SrAl2PtO6 (space group R-3) by GGA-PBEsol → lowest optical phonon at the zone centre (negative if imaginary) 93.70 cm⁻¹, onset of strong absorption (10 per μm) 4.190 eV, reflectance at 589 nm 13.52 %, refractive index at 589 nm 2.163, extinction coefficient at 589 nm 0.000, refractive index at 193 nm 1.132